First-principles data

formula & symmetry & system & functional & remark & overall reaction energy per removed atom [eV] \\
\hline
SnF4(s) & I4/mmm & etch reaction SnF4(s) + 4 CF3COOH(g) → Sn(CF3COO)4(g) + 4 HF(g) & RPBE//r2SCAN+rVV10 & only r2SCAN+rVV10 has a lab check's verdict & 0.90 \\
HfF4(-111) surface & - & reaction Hf* + 4 F* + 2 SiH4(g) → Hf vacancy + HfH2F2(g) + 2 SiH3F(g) at a top Hf atom (originally bonded to 6 F), surface area of 1.78 nm² per cell & HSE06-D3(BJ)//r2SCAN+rVV10 & r2SCAN+rVV10 missed its lab check on which materials etch & 4.90 \\
ScF3(100) (6-fold coordinated site) & - & reaction Sc* + 3 F* + 3 HCOOH(g) → Sc vacancy + Sc(HCOO)3(g) + 3 HF(g) at a top Sc atom (originally bonded to 6 F), surface area of 1.62 nm² per cell & r2SCAN+rVV10 & this method missed its lab check on which materials etch; includes a rearrangement of the surface; the vacancy's form may be peculiar to r2SCAN+rVV10 & 4.19 \\